transition-state theory on r²SCAN+rVV10 (no better than guessing on published processes) run on Mo(110) (bare) against a-Si₃N₄ terminated by NH₂ at 4.3 per nm² and NH at 4.3 per nm², initial uptake of bis(acetylacetonato)dioxomolybdenum after the inhibitor aniline (100 Pa; a layer with a one-molecule gap in each cell wherever it stays), precursor pressure at the surface 10 Pa (remark: this method missed its lab check on sticking probabilities; first steps on ideal surfaces, not a film's selectivity; one patch of a glass that a learned potential made; the slab has a lower form; this approach missed its lab check on selectivity; uptake on Mo(110) may be too high; uptake on Si3N4 may be too low) finished: log10 of the uptake rate on Mo(110) over that on Si3N4 (150 °C) = 1.2, log10 of the uptake rate on Mo(110) over that on Si3N4 (250 °C) = 2.2, log10 of the uptake rate on Mo(110) over that on Si3N4 (350 °C) = 3.0